First-principles data

As dangling bond backed by one each of As, Ga and In, with a NH2 group added, near the interface of Al2O3 on As-terminated In0.5Ga0.5As(001), in In0.5Ga0.5As, 1.3 Å from the lower As-terminated In0.5Ga0.5As(001)/Al2O3 interface (no. 2); r²SCAN (remark: one site in one model; the site was built around H, so may be tight; a lower structure may be missing; the passivant also bonds to other atoms; the defect moves or rebonds away from this site; its depth differs with its charge; not checked against measurements); E_B vs. free NH2 radical, positive if bound, constant charge -1: 2.14 eV